Calculated properties

With r²SCAN, we obtain for the complex formed by an As-site vacancy and antisite Ga on the As sublattice in gallium arsenide (net spin 0 μB at charge +1 and 1 μB at charge 0, in a metastable form at charge 0) a generalised configuration coordinate offset ΔQ between the +1 and 0 charge states of 6.51 amu^½ Å and a largest atom displacement on changing charge state, +1/0 of 0.52 Å.
With rev-vdW-DF2, we obtain for SiHI₂ on silicon-terminated CoSi₂(111) with a pre-existing N,N′-diisopropylacetamidinate (iPr-amd) coverage of 1.3 per nm² (1.49 nm² cell, iPr-amd: N,N'-diisopropylacetamidinate) a Bader net charge Q_ads of -0.29 e, an adsorbate-induced work function change of 0.42 eV and a highest harmonic vibrational frequency of the adsorbate of 2040 cm-1.
Calculations on the reaction Ru(CH2CHCHCH2)(PhEt)* → Ru(CH2CHCHCH)(PhEt)* + H* on Ru(10-15) precovered with 11.8 H per nm² (1.69 nm² cell, PhEt: ethylbenzene) with harmonic transition-state theory on RPBE//rev-vdW-DF2 (remark: the barrier may be too low, as DFT didn't follow the whole path; may be too fast, as any rise to the separated fragments isn't counted) yield a log₁₀ of the reaction probability per gas-surface collision at 300 °C, without blocking by the layer of -11.3.
Calculations on an O atom (bonded to 1 In and 2 Ga; 3.09 Å from the defect) at an O vacancy (charge +2; the missing O was bonded to 3 Ga; nearest metals Ga at 1.6 Å, Ga at 2.3 Å, Ga at 3.0 Å, Ga at 3.2 Å and Ga at 3.3 Å) in In-Ga-Zn oxide (amorphous, 1:4:1 metal atomic ratio) with HSE06 on r2SCAN geometries (remark: such values missed their lab check; a learned potential made the glass; includes a lasting rearrangement of the glass) yield a ¹⁷O QCC (C_Q) of 3.84 MHz.
Calculations on an ordered monolayer of the carboxylic acid C7H5F9O2 (R-COOH → RCOO* + ½ H2, R = 1H,1H,2H,2H-perfluorohexyl) on pristine (111) facet of Au (2.29 molecules per nm², 1 per cell) with rev-vdW-DF2 (remark: this kind of calculation missed its lab check; such changes were mostly too negative; without the herringbone reconstruction) yield a work function shift ΔΦ on coating of 0.58 eV.
With r²SCAN, we obtain for cleavage along a (100) plane decorated with H interstitials in molybdenum (No. 229) (2.52 H per nm² or 1 per 4 primitive cells of the plane, neutral cell, cut between atomic planes 1.58 Å apart, with H on the relaxed surface after cleaving) (remark: r2SCAN probably overstates the clean faces' magnetism) an E_vac − EF (of the face with H) of 4.34 eV.
Calculations on the complex formed by a Ga-site vacancy and a Te-on-As substitution in CuAu-I ordered InGaAs₂ (No. 115) (an ordered alloy, in its lowest form at each charge) with DD-r2SCAN (remark: not checked against measurements) yield a relaxation volume (charge state -2, electron reservoir at the VBM) of -3.2 Å^3, a V_rel (q = -2, EF = CBM) of -35.1 Å^3, a formation energy shift per percent of tensile biaxial (001) strain, q = -2, at EF = EV of 54 meV/%, a lower limit over orientations of the formation energy vs. tensile strain slope, [100] uniaxial stress in the tetragonal setting, charge -2, Fermi energy at the valence band edge of 26 meV/% and an upper limit over orientations of the formation energy vs. tensile strain slope, [100] uniaxial stress in the tetragonal setting, charge -2, Fermi energy at the valence band edge of 28 meV/%.
Calculations on the complex formed by an O-site vacancy and a Si-on-Y substitution in cubic yttrium oxide (No. 206) (charge +3, on the Y site with 6 O at 2.25 to 2.33 Å, atom: Si with 4 O at 1.67 to 1.69 Å, part of the defect) with HSE06 ΔSCF on r2SCAN geometries (remark: such values missed their lab check; the frozen core may make Si's shifts 10 to 20% too large) yield a Si 2p core-level shift with respect to Si_Y in the +1 charge state of 0.50 eV.
Calculations on an N atom (in C4H10NSi; bonded to 2 C and Si) of reacted SiH3(NEt2) (split into C4H10NSi (on Rh) and 3 × H (on Rh)) on pristine rhodium (111) substrate (coverage 1.01 per nm²) with PBEsol ΔSCF on r2SCAN+rVV10 geometries (remark: its lab check passed, but had no case like this; other products may be lower) yield an EB(N 1s) (EF = 0, calibrated to one experimental line) of 398.19 eV.
With r2SCAN+rVV10//rev-vdW-DF2, we obtain for SiH₃CH₃* → SiH₂CH₃* + H* on NiSi(111) (Ni/Si-terminated) with 0.6 nm⁻² of preadsorbed 1,4-diisopropyl-1,4-diazabutadiene (1.54 nm² cell, iPr-dad: 1,4-diisopropyl-1,4-diazabutadiene) (remark: the same calculation in rev-vdW-DF2 missed its lab check on clean surfaces' barriers; the saddle is mainly another motion than the bond's breaking) a reverse activation barrier from the separately adsorbed products of 1.61 eV and a transition-state energy relative to the gas-phase reactant of -0.23 eV.
Calculations on the reaction Si-C + HBr → Si-Br + H-C of one molecule with one Si-C bond in Si₄₀C₄₄H₆₀ model of a-SiC:H at 42 at% H (mean over 3 typical bonds) with r2SCAN+rVV10 (remark: this method missed its lab check on reaction energies; the glass is a bond-switching model; many such bonds gave no path) yield a reaction energy ΔE referenced to the isolated molecule and the bare glass, negative if favorable of 1.31 eV.
Calculations on a freestanding ZrO₂ membrane with (111) faces and 5 cation layers, derived from the polar oIII polymorph (Pca2_1) (polar axis c, with 1 × (3 O replaced by 2 N) on each face per 46 Å² cell) with r2SCAN+rVV10 (remark: not checked against measurements) yield a vacuum level on the side the polarization points toward minus that on the opposite side of -1.06 eV and a ΔIP vs. bare film (bulk VBM reference, mean of both surfaces) of -0.93 eV.
With r²SCAN, we obtain for Hf₀.₅Zr₀.₅O₂, polar orthorhombic phase (Pca21) ((011) film at -3% biaxial strain, one quasi-random Hf16Zr16O64 cell, uniform polarization reversal through the tetragonal structure) (remark: not checked against measurements) a polarization switching barrier of 51.8 meV per formula unit and a Ps along c (ΔP/2) of 58.1 μC/cm2.
Calculations on gaseous SiMe3(NCO) (name: (isocyanato)trimethylsilane) with binary-encounter-Bethe (BEB) theory on Hartree-Fock orbitals with an ωB97M-V threshold (remark: this method missed its lab check) yield a total electron ionization (EI) cross-section maximum of 15.5 Å².
Calculations on ZnSe (F-43m) with Br on 3.12% of the Se sites (6.9×10²⁰ cm⁻³) (periodic array of neutral dopants, at the undoped r2SCAN lattice, no spin-orbit coupling) with HSE06 on r2SCAN geometries (remark: not checked against measurements) yield a number of free electrons donated by each dopant atom of 1 and a theoretical intrinsic band gap of the host material of 2.381 eV.
Calculations on the band of the Zn-C stretch of CH2 bonded to C and Zn (one mode per cell) at the reacting site after the step ZnEt2 → ZnEt* + Et* on pristine Ir(111) slab (1.0 nm² cell) with rev-vdW-DF2 (remark: not checked against measurements; the product may have lower forms) yield a per-cell infrared absorption intensity for light polarized normal to the surface of 2.0 km/mol.
With HISS, we obtain for O interstitial in amorphous In-Zn-O (In:Zn = 1:1) (at a site where it rests at charge 0 as a peroxide ion, with O bonded to Zn at 1.96 Å, Zn at 2.09 Å, and O bonded to Zn at 2.06 Å, In at 2.13 Å, Fermi level at the conduction band minimum, against ½O2) (remark: a learned potential made the glass; not checked against measurements, and a related check on crystals missed; one site in one model) a formation energy in charge state 0 of 0.75 eV and a formation energy in charge state -2 of -1.14 eV.
Calculations on interstitial hydrogen in amorphous indium gallium zinc oxide (In:Ga:Zn = 2:1:3) (162-atom sample no. 7) with HISS + transition-state theory with r2SCAN prefactors (remark: a learned potential made the glass; the activation energy is too high, to judge by measurements) yield a base-10 logarithm of the diffusivity prefactor D0 in cm²/s in the +1 charge state, 100–400 °C of -1.8.
With r2SCAN+rVV10, we obtain for the band of the Si-O stretch of O bonded to Hf and Si (mixed with the Hf-O stretch of O bonded to Hf and Si; one mode per cell) at the reacting site before the step Hf-O-H* + AlMe3 → Hf-O-AlMe2* + CH4 (earlier: HfCl4 binds at O-H and loses Cl as HCl, then H2O replaces the grafted group's Cl with OH, releasing HCl (three times)) on low-cristobalite SiO₂(101) (single-silanol coverage: 4.9 nm⁻²) (1.6 nm² cell) (remark: such values missed their lab check in r2SCAN+rVV10) a harmonic wavenumber of 1052 cm-1 and a harmonic frequency of the deuterated isotopologue (D replacing H) of 1047 cm-1.
Calculations on an O atom (bonded to 1 Ga and 3 Zn at 1.84 to 2.14 Å) (the higher in coupling of 2 such) in amorphous Ga-Zn oxide (Ga:Zn = 1:5) (defect-free, quenched sample 3) with LAK on r2SCAN geometries (remark: such values missed their lab check; a learned potential made the glass) yield a ¹⁷O QCC (C_Q) of 3.11 MHz.
With r2SCAN+rVV10, we obtain for the reaction Si-O + H2S → Si-SH + H-O of one molecule with one Si-O bond in borophosphosilicate glass with three B and two P to 14 Si (modelled as Si28B6P4O75) (at one 1.62 Å bond picked as typical, with the attacked Si bonded to 4 O, and the leaving O to 2 Si at an angle of 136° to the bond, at the transition state) (remark: the glass is a bond-switching model) an imaginary frequency ν‡ with the rest of the glass network frozen of 909 cm-1, a distance between the attacked Si and the leaving O of 1.97 Å, a separation between the Si under attack and the incoming molecule's S of 2.20 Å, a distance between the S of the molecule and the transferred H of 1.55 Å and an O(leaving)–H(transferred) distance of 1.28 Å.
With r2SCAN with a full core hole, we obtain for an O atom (neighbours Ga at 1.83 Å (which has 4 O), Ga at 1.92 Å (4 O), Ga at 1.96 Å (5 O), Zn at 2.39 Å (5 O); 3.71 Å from the defect) at an O vacancy (charge +2; the missing O was bonded to 3 Ga; nearest metals Ga at 1.9 Å, Ga at 2.6 Å, Ga at 2.8 Å, Ga at 3.0 Å and Ga at 3.0 Å) in amorphous GaZnO_x (Ga/Zn = 5/1) (1 eV broadening, energy scale calibrated to ZnO's measured peak) (remark: such values missed their lab check; a learned potential made the glass; includes a lasting rearrangement of the glass) a X-ray absorption onset E_onset at the O K edge (0.25 Mb criterion) of 532.89 eV, a normalized first moment of the O K-edge XAS spectrum over 528–548 eV of 538.76 eV, a position of the 1st of 4 absorption peaks at the O K edge of 534.2 eV, an absorption peak position E_peak at the O K edge (peak 2 of 4) of 536.3 eV, an energy of the 3rd of 4 peaks in the O K-edge XAS spectrum of 538.1 eV and a X-ray absorption peak energy Ep (O K edge, 4th of 4 peaks) of 545.5 eV.
Calculations on the complex formed by H in an interstitial position and a Sr-on-Hf substitution in o-hafnium oxide (No. 29) (charge 0, spin 1/2, about C1 symmetry, nucleus: O with 1 O at 2.06 Å, 2 Hf at 2.08 to 2.09 Å and 1 Sr at 2.32 Å, with the most spin) with HSE (remark: this charge is never the stable one; the electron may be partly the host's own) yield a ¹⁷O isotropic hyperfine coupling constant of -57.4 MHz, an anisotropic ¹⁷O hyperfine coupling constant b (A∥ = a + 2b) of -96.6 MHz, a ¹⁷O NQCC of -9.87 MHz, an asymmetry of the EFG tensor of 0.40, a site spin magnetisation (Voronoi-cell integration) of 0.595 electrons and a site-projected net spin of s character (PAW sphere) of 0.011 electrons.
With DD-r2SCAN + one-dimensional multiphonon theory with HSE06 coupling, we obtain for the complex formed by a Ti-on-Si substitution and a Mg-on-Si substitution in 4H-silicon carbide (on the quasi-cubic site of Si and the quasi-cubic site of Si, net spin 2 μB at charge 0 and 1 μB at charge -1) (remark: the spin is unsure; from an extrapolated curve; near or past the s-wave limit, so it only shows fast capture; depends on where the coupling is taken; such values missed their lab check badly, and real capture can be far faster) a direct multiphonon-emission cross section for valence-band hole capture at 300 K, q = -1 of 9.5e-15 cm².
Calculations on the complex formed by a Mg substitutional and a B substitutional in carbon (No. 227) (charge -1, atom: Mg with 12 C at 1.86 to 2.58 Å and 1 B at 1.90 Å, part of the defect) with r2SCAN ΔSCF (remark: such values missed their lab check, which had only other elements; one k-point can split like atoms by about 0.3 eV; the frozen core may make Mg's shifts 10 to 20% too large) yield a Mg 2p core-level shift with respect to Mg_C in the -2 charge state of 2.50 eV, a Mg 2p BE shift due to initial-state effects, relative to the Mg-on-C defect at q = -2 of 2.40 eV and a final-state relaxation contribution to the Mg 2p BE shift (reference: Mg on the C sublattice at charge -2) of 0.10 eV.
With r2SCAN+rVV10, we obtain for the band of the scissor of CH2 bonded to C and N (mixed with the antisymmetric deformation of CH3 bonded to C; 2 modes per cell) at the reacting site after the step Si-H* + Hf(NEtMe)4 → Si-Hf(NEtMe)3* + HNEtMe on hydrogen-covered (100) face of Si₀.₅Ge₀.₅ (2×1 phase, one H bound to each dimer atom) (1.2 nm² cell) (remark: one random arrangement of the alloy; the product may have lower forms) a harmonic frequency ω of the band's lowest-frequency mode of 1455 cm-1 and a highest harmonic frequency in the band of 1467 cm-1.
Calculations on an In atom (neighbours O at 2.09, 2.15, 2.17 and 2.19 Å; nearest metal Zn at 2.97 Å; 2.38 Å from the defect) at an O vacancy holding one H (charge 0; as H on metal; the missing O was bonded to 1 In, 1 Ga and 2 Zn; nearest metals Ga at 1.8 Å, Zn at 1.9 Å, Zn at 2.2 Å, In at 2.4 Å and Zn at 3.4 Å) in amorphous InGaZnO₄ generated with a cooling rate of 270 K/ps with r²SCAN (remark: a learned potential made the glass; it may ionize in a larger cell; this form is never the stable one in HSE06) yield a spin-up minus spin-down s-electron count in the atomic PAW sphere of 0.046 electrons, a spin-up minus spin-down p occupancy of the atom's PAW sphere of 0.028 electrons and a local d spin magnetization in the PAW sphere of 0.009 electrons.
With HSE, we obtain for a Ru-on-Al substitution in GaAl₃P₄ (No. 215) (an ordered alloy) a zero-phonon line energy E_ZPL for capture of an electron by the defect with charge +1 of 1.26 eV, a Franck–Condon relaxation energy on electron trapping by the +1 charge state of 0.22 eV, an average phonon energy for electron capture in charge state +1 of 37 meV, a lower-bound estimate of the Huang–Rhys parameter S for electron trapping in charge state +1 of 6.0, a classical barrier for nonradiative electron capture in the +1 charge state of 1.20 eV and an emission peak energy for radiative electron capture in charge state +1 of 1.04 eV.
Calculations on an extra P atom in amorphous Hf41Si11N48 (relaxed from the largest voids, mean over sites) with RPBE on r2SCAN geometries (remark: not checked against measurements; a learned potential made the glass) yield a solution energy with respect to elemental bulk P of -0.61 eV.
Calculations on an O atom (bonded to 4 In; 2.75 Å from the defect) at an O vacancy holding two H (charge 0; as two H on metals; the missing O was bonded to 2 In and 1 Zn; nearest metals Zn at 1.9 Å, In at 2.2 Å, In at 2.4 Å, Zn at 3.2 Å and In at 3.4 Å) in amorphous InZnO_x (In/Zn = 5/1) with r²SCAN (remark: such values missed their lab check; a learned potential made the glass; the structure isn't a minimum in HSE06) yield a ¹⁷O QCC (C_Q) of 3.42 MHz and an asymmetry ηQ of the quadrupole coupling tensor of 0.83.
Calculations on C on Si's site next to Hf on Si's site in β-Si3N4 (P63/m) (charge -3, spin 1/2, about C1 symmetry, nucleus: C with 2 N at 1.38 to 1.42 Å and 1 Si at 1.93 Å, part of the defect and with the most spin) with PBEsol on HSE06 geometries yield a carbon-13 contact hyperfine coupling of 50.0 MHz, a dipolar part of the ¹³C hyperfine interaction, (A∥ − A_iso)/2 of 45.5 MHz and a site spin magnetisation (Voronoi-cell integration) of 0.437 electrons.
With ωB97M-V/SMD//B3LYP-D4 with no outer waters, we obtain for [TaO(C₆H₄O₂)(OH)₃]2− in water (octahedral, singlet, ligand bound by 2 phenolic O; ligand, in any protonation state: catecholate) a partial charge on Ta from IAO population analysis of 1.86 e, a total IAO partial charge on catecholate of -1.34 e, a mean IAO partial charge on the OH ligands of -0.54 e, an oxo ligand charge (IAO) of -0.89 e and a most positive IAO partial charge among the hydrogen atoms of 0.390 e.